First-principles data

Formula  Symmetry  System  Functional  Remark  Result
Au3Ag7Zn  P3  Cu substituting for Au, 1 in 9  r²SCAN  -  substitution energy 0.4 eV
BaLaBi  I4/mmm, #139  -  GGA-PBEsol  -  compression modulus 33 GPa
TaPt  Pmma, #51  -  GGA-PBEsol  -  formation enthalpy -0.6 eV/atom
Hg2Zn2S3Te  Pm, #6  Sb dopant on a S site (site 3 of 6), 1 in 12  GGA-PBEsol  -  calculated energy of the lowest unoccupied state relative to the highest occupied state 0.000 eV
CaPb  P4/mmm, #123  (1 0 1) slab, 11.2 Å film  r²SCAN  -  mean NN distance 3.367 Å; slab thickness between the outermost nuclei 8.506 Å; shortest nearest-neighbor distance 3.344 Å
AuCrTe2  R-3m, #166  (11-20) slab, 9.9 Å film  HSE06  -  magnetization M 0.8 μB per atom
TaMn2Ge  Fm-3m, #225  (1 1 0) slab, 6.2 Å film  HSE06  -  magnetization M 1.6 μB per atom
SiBiTe3  P-31m, #162  -  LDA  -  m_e* 0.17 m_e
Cu2SO5  C2/m, #12  F dopant on an O site (site 3 of 4), 1 in 20  r²SCAN  -  substitution energy -0.1 eV
CdHg2SeO6  P-1, #2  Cl dopant on an O site (site 1 of 6), 1 in 24  r²SCAN  -  substitution energy 1.7 eV
AgAlO2  I-42d, #122  (1 1 0) slab, 5.2 Å film  HSE06  -  mean NN distance 1.819 Å; slab thickness between the outermost nuclei 4.245 Å; shortest nearest-neighbor distance 1.673 Å
BaCaMn2O5  P4/mmm, #123  Na dopant on a Ca site, 1 in 4  HSE06  not the ground state  net spin magnetisation per cell 31 μ_B; largest on-site spin moment 3.420 μ_B
K3Sb2  C2/c, #15  -  r²SCAN  -  density of states within about 0.2 eV of the Fermi energy 0.782 states/eV per atom
La4As3Se  P2/c, #13  -  r²SCAN  -  lattice parameter a 7.565 Å; length of lattice vector b 8.736 Å; lattice constant c 7.563 Å
Y3Ag2Si4  C2/m, #12  -  optPBE-vdW  -  density of states within about 0.4 eV of the Fermi energy 0.380 states/eV per atom
WMoSSe3  P21/m, #11  -  HSE06  -  calculated minimum vertical band gap 1.814 eV